Calculations on Cu substituting for Si at the Σ5 (001) twist grain boundary in diamond-cubic Si (charge state 0, one solute atom per 1.48 nm²) with PBEsol (remark: not checked against measurements) yield an E_seg,min (from a bulk Si substitutional site, negative if bound) of -1.07 eV.